First-principles data

Compound  Method  Remark  Δ$_{r}$E for separately adsorbed species [eV]
loss of one H atom from adsorbed SiHF$_{2}$ to the Ru(0001) surface, leaving SiF$_{2}$* and H*  r2SCAN+rVV10//rev-vdW-DF2  not checked against measurements  -0.03